Computed values

Calculations on Sr2MgTeO6 (C2/m) with DFT (r2SCAN) yield an average distance from Sr to its 12 nearest neighbors of 2.807 Å. With DFT (r2SCAN), we obtain for SrCO<sub>3</sub> (P2<sub>1</sub>/m) an average distance from Sr to its 12 nearest neighbors of 2.750 Å.